Formula; Space group; Case; Method; Result; observed
intermetallic MnPt₈; I4/mmm; -; r2SCAN; "unit-cell parameter a 8.334 Å; c-axis length 3.923 Å; mass per unit volume 19.70 g/cm³; average nearest-neighbor distance 2.738 Å"; -
titanium molybdenum nitride (TiMoN₂); P312; -; r2SCAN; "unit-cell parameter a 4.943 Å; c-axis length 5.553 Å; mass per unit volume 7.286 g/cm³; average nearest-neighbor distance 2.141 Å"; -
1T-PtS₂; -; P = 3 GPa; r²SCAN+D3(BJ); "unit-cell parameter a 3.551 Å; c-axis length 4.686 Å; mass per unit volume 8.409 g/cm³; average nearest-neighbor distance 2.379 Å; minimum first-shell distance around S 2.379 Å; longest S bond length in the first coordination shell 2.379 Å"; "PtS2 (CdI2 type, P-3m1) at ambient pressure: a = 3.55 Å; PtS2 (hexagonal, P-3m1) at ambient pressure: density 7.66 g/cm³ (powder)"
lutetium tantalum selenide (LuTaSe₄); P2/c; ε_[010] = -3%, uniaxial; HSE06; "unit-cell parameter a 6.534 Å; unit-cell edge length b 6.734 Å; c-axis length 6.811 Å; mass per unit volume 7.674 g/cm³; average nearest-neighbor distance 2.564 Å; minimum first-shell distance around Lu 2.858 Å"; -